compound, space group, case, theory, remark, relative energy vs. the P63/mmc polymorph [meV per atom]
copper monoselenide, "Fm-3m, #225", -, r²SCAN+rVV10, doubtful: it includes the strain energy of another functional's geometry, 36.19
3R graphite (carbon), -, started as C2/m, rev-vdW-DF2, -, 0.21